Calculated properties

When the tantalum tungsten molybdenum phosphide Ta2WMoP4 [P-6m2] is calculated with hybrid DFT (HSE06), the density of states within about 0.2 eV of the Fermi level is 0.389 states/eV per atom.
We ran DFT (LDA) on intermetallic BaPt$_{3}$Ni$_{2}$ [P6/mmm] and found that its density of states within about 0.2 eV of the Fermi level is 0.834 states/eV per atom.